compound, symmetry, case, functional, result
tetragonal dizirconium silicide, I4/mcm, -, mBEEF, density of states within about 0.2 eV of the Fermi energy 0.461 states/eV per atom
monoclinic scandium indium sulfide (Sc2InS), C2/m, -, DFT (LDA), density of states within about 0.4 eV of the Fermi energy 0.526 states/eV per atom
TiNiGe, Pnma, -, DFT-PBEsol, mean atomic volume 14 Å^3/atom
orthorhombic intermetallic TaNi5, Cmmm, "-2.25% (001) biaxial strain, out-of-plane dimension fixed", PET-OMat-S (machine-learned potential), E(ε) − E(0) 18.17 meV/atom; ⟨σ∥⟩ (tension positive) -11.62 GPa
HfTa2N, P4/nmm, -, vdW-DF, mean atomic volume 16 Å^3/atom
orthorhombic Al4N3As, Pmm2, lattice parameters set to Ga4N3As values, DFT (LDA), computed VBM–CBM gap 0.0 eV
rhombohedral ordered In0.25Al0.75P0.25Sb0.75, R3m, -, DFT (LDA), mean atomic volume 27 Å^3/atom
monoclinic intermetallic Ca2Mg3Pd2, C2/m, -, DFT-r2SCAN, mean atomic volume 23 Å^3/atom